HSEsol gives cubic HfZr3Pt4Ge4 [P-43m] (remark: doubtful: it includes the strain energy of another functional's geometry) an alloy formation enthalpy from the F-43m parent compounds ZrPtGe and HfPtGe of -0.291 meV per atom.

HSEsol gives HfZrPt2Ge2 [P-4m2] (remark: doubtful: it includes the strain energy of another functional's geometry) an alloy formation enthalpy from the F-43m parent compounds ZrPtGe and HfPtGe of -0.390 meV per atom.